First-principles data

| formula | space group | system | method | density of states within about 0.4 eV of the Fermi level [states/eV per atom] |
|---|---|---|---|---|
| Hf4CN3 | No. 139 | B(N) (site 2 of 2), x_B = 16.7% | revTPSS | 0.226 |